Simulation summary

[DFT (r2SCAN)] O vacancy near the interface of HfO2/SiO2 on the (001) surface of Si, 4.6 Å deep in a-HfO2, measured from interface 3, the 2nd SiO2/HfO2 interface, 3-fold Hf-coordinated site (remark: one site in one model; shallow levels aren't counted; includes a wider rearrangement of the stack; a lower structure may be missing): stable charge state at the Si VBM = 2 e, stable charge state with the Fermi level at the conduction band minimum of Si = 0.00 e
[TASK] H_i near the interfaces of the ZrO2/SiO2/Si(001) stack, 0.3 Å inside a-SiO2, from interface 4, the lower Si(001)/a-SiO2 interface, bonded to 1 O in the +1 charge state and to 1 Si in the -1 state (remark: one site in one model; shallow levels aren't counted; its depth differs with its charge): stable charge state at the Si VBM = 1 e, stable charge state with the Fermi level at the conduction band minimum of Si = -1 e
[TASK] Si vacancy containing 3 H atoms close to the interface between Si3N4 and the underlying Si(001), 3.8 Å on the silicon side of interface no. 1 (remark: one site in one model; shallow levels aren't counted): stable charge state at the Si VBM = 0.00 e, stable charge state with the Fermi level at the conduction band minimum of Si = -1 e
[hybrid DFT (HSE06)] an O vacancy with added F near the interface of Si4O5N2 on Si(001), 0.6 Å into the Si from interface 2 (remark: one site in one model; shallow levels aren't counted): stable charge state at the Si VBM = 1 e, stable charge state with the Fermi level at the conduction band minimum of Si = -1 e
[TASK] near-interface Si vacancy in Si2N2O/Si(001), 3.5 Å into the Si from interface 1, Si coordination 4 (remark: one site in one model; shallow levels aren't counted; a nearby site is lower; a lower state of another sort isn't counted; a broken-symmetry spin state): stable charge state at the Si VBM = 0.00 e, stable charge state with the Fermi level at the conduction band minimum of Si = -2 e
[hybrid DFT (HSE06)] O vacancy with 2 H atoms added near the interface between HfO2 and Si(001), depth 2.7 Å into a-HfO2 above interface 1, the upper Si(001) face (remark: one site in one model; shallow levels aren't counted; the passivant doesn't stay bonded at the defect): stable charge state at the Si VBM = 4 e, stable charge state with the Fermi level at the conduction band minimum of Si = 0.00 e
[HISS] N on Si's site with added H near the interface of nitrided SiO2 on Si(001), 2.6 Å on the silicon side of interface no. 1 (remark: one site in one model; shallow levels aren't counted; the passivant doesn't stay bonded at the defect; includes a wider rearrangement of the stack): stable charge state at the Si VBM = 2 e, stable charge state with the Fermi level at the conduction band minimum of Si = -1 e